r2SCAN predicts that platinum at the Σ3 (112)[1-10] symmetric tilt grain boundary in fcc rhodium (replacing Rh at the most open boundary site, coverage of one solute atom per 0.71 nm²) (remark: this method missed its lab check) has a segregation energy ΔE<sub>seg</sub> from a bulk Rh substitutional site (negative if bound) of -0.11 eV. r2SCAN predicts that Zn at the Rh/TaN coincidence phase boundary, (111) plane of Rh against the Ta-terminated (0001) plane of WC-type TaN (substituting on the most compressed Rh site, one solute atom per 1.00 nm², matched at 16:13 surface cells, rotated by 13.9°, TaN strained by 1.5% and 1.5%) (remark: not checked against measurements; an idealized interface, with no sites tried inside the TaN) has a segregation energy ΔE<sub>seg</sub> from a bulk Rh substitutional site (negative if bound) of -0.09 eV.